Calculated properties

Q: What does HSE06 give for BaIn6Si2 (P4/mmm)?
A: The cell volume per atom is 26 Å³ per atom.

Task: estimate the v2-sregTM result for tetragonal PdNi2Cd (P4/mmm, #123).
Answer: total magnetic moment per atom 0.3 Bohr magnetons per atom

Task: estimate the PET-OMat-S (machine-learned potential) result for monoclinic Fe2Co7Pt3 (Cm, #8).
Answer: cell volume per atom 12 Å³ per atom

Task: estimate the LDA result for rhombohedral lithium azide (R-3m, #166).
Answer: cell volume per atom 10 Å³ per atom

Task: estimate the r²SCAN result for cubic VSn (P213, #198) (with the lattice vectors of VGe).
Answer: mean nearest-neighbour distance 2.487 Å and Sn-site bond length averaged over the 13 nearest neighbours 2.779 Å

Q: What does SOGGA give for tetragonal Pd9CuSn2 (P4/mmm, #123) (ε = +2% along [110], all other strain components zero)?
A: The calculated band gap is 0.0 eV.

Task: estimate the PBEsol+SOC result for Nb3MnFe2 (P4/mmm).
Answer: calculated band gap 0.0 eV

Task: estimate the HSE06+D3 result for rhombohedral HfOCl2 (R3m, #160) (at 0.5 GPa).
Answer: calculated Eg (direct) 4.317 eV

Q: What does SevenNet-0 (machine-learned potential) give for tetragonal Nb8Cd (I4/mmm, #139)?
A: The bulk modulus B0 is 149 GPa.

Q: What does PBEsol give for Ti4AlSnC2 (P-6m2) (on the lattice of Ti4AlGeC2)?
A: The average DOS within approximately ±0.2 eV of the Fermi level is 0.329 states/eV per atom.

Task: estimate the MS-PBEl result for monoclinic Ag2CdSiSTe3 (Cm, #8).
Answer: cell volume per atom 29 Å³ per atom

Task: estimate the r²SCAN result for monoclinic Au7Ni2In2 (C2/m, #12).
Answer: Ni-site bond length averaged over the 11 nearest neighbours 2.917 Å